InSbSe₃ (Cmc2₁) was studied in r2SCAN+rVV10 and r2SCAN, where its vibrational frequency with the highest IR intensity equals 140 1/cm, its maximum IR mode intensity equals 454 km/mol, its ΣI_IR equals 1716 km/mol and its highest polar LO phonon frequency equals 225 1/cm.
Cs₂C₂O₄ (P2₁/c) was studied in r2SCAN meta-GGA, where its vibrational frequency with the highest IR intensity equals 1570 1/cm, its maximum IR mode intensity equals 1194 km/mol, its ΣI_IR equals 3378 km/mol and its highest polar LO phonon frequency equals 1623 1/cm.
Ag2TeS3 (Cc) was studied in r2SCAN meta-GGA, where its vibrational frequency with the highest IR intensity equals 304 1/cm, its maximum IR mode intensity equals 301 km/mol, its ΣI_IR equals 1263 km/mol and its highest polar LO phonon frequency equals 367 1/cm.
Within r2SCAN meta-GGA, PrSbO₄ (P2₁/c) is found to have a vibrational frequency with the highest IR intensity of 343 1/cm, a maximum IR mode intensity of 843 km/mol, a ΣI_IR of 5010 km/mol and a highest polar LO phonon frequency of 773 1/cm.
BaCa2Ge3O9 (P-1) was studied in r2SCAN meta-GGA, where its vibrational frequency with the highest IR intensity equals 773 1/cm, its maximum IR mode intensity equals 1009 km/mol, its ΣI_IR equals 8166 km/mol and its highest polar LO phonon frequency equals 880 1/cm.
Within r2SCAN meta-GGA, Al₂CaO₄ (P2₁/m) is found to have a vibrational frequency with the highest IR intensity of 482 1/cm, a maximum IR mode intensity of 1532 km/mol, a ΣI_IR of 5233 km/mol and a highest polar LO phonon frequency of 843 1/cm.
Within r2SCAN+rVV10 and HSE06, RuCu₂O₅ (P4mm) is found to have a vibrational frequency with the highest IR intensity of 618 1/cm, a maximum IR mode intensity of 2076 km/mol, a ΣI_IR of 3436 km/mol and a highest polar LO phonon frequency of 1030 1/cm.
Ru₂CoSr₆O₁₂ (C2/m) was studied in r2SCAN+U and PBEsol+U, where its vibrational frequency with the highest IR intensity equals 632 1/cm, its maximum IR mode intensity equals 4084 km/mol, its ΣI_IR equals 21072 km/mol and its highest polar LO phonon frequency equals 778 1/cm.